First-principles data

* In<sub>5</sub>GaPSbAs<sub>4</sub> (Cm): PBE formation energy referenced to the Cm phases of In<sub>5</sub>GaPSb<sub>5</sub> and In<sub>5</sub>GaPAs<sub>5</sub> 15.21 meV/atom